Computed values

Task: estimate the r2SCAN+U+rVV10 result for NaMgMnBr5 (C2/c).
Answer: n-type DOS effective mass 0.39 m₀, effective conduction band density of states (300 K) 6.1e+18 per cm³, spacing of the two lowest conduction bands in the spin channel of the CBM 0.23 eV, effective mass of holes 4.2 m₀, hole density-of-states effective mass 8.1 m₀ and Nv at 300 K 5.8e+20 per cm³

Q: What does DFT (r2SCAN) give for hexagonal GaTaCo2 (P63/mmc, hexagonal)?
A: The closest Co–Co contact distance is 2.34 Å, the Co–Ga nearest-neighbor distance is 2.45 Å and the Co–Ta nearest-neighbor distance is 2.61 Å.

Q: What does DFT (r2SCAN) give for cubic GaCu4Y (F-43m, cubic)?
A: The C11 is 169 GPa, the C12 is 95.5 GPa and the C44 is 60.0 GPa.

Q: What does DFT (r2SCAN) give for hexagonal PdMgEr (P-62m, hexagonal)?
A: The Mg–Pd nearest-neighbor distance is 2.70 Å and the Er–Pd nearest-neighbor distance is 3.00 Å.

Task: estimate the DFT (r2SCAN) result for EuTiF6 (Fm-3m).
Answer: average net Bader charge per Eu atom 1.94 e, average net Bader charge per Ti atom 2.48 e and average net Bader charge per F atom -0.74 e

Task: estimate the r2SCAN+U result for monoclinic FeAg2F6 (C2/m, monoclinic).
Answer: density of electronic states at εF 0.44 per eV per atom

Q: What does hybrid DFT (HSE06) give for monoclinic Gd2O6S (C2/c, monoclinic)?
A: The calculated energy band gap is 6.94 eV.

Task: estimate the r2SCAN+U result for monoclinic Al4Fe2Zn3O12 (C2/m, monoclinic).
Answer: net magnetization 0.00 μB/atom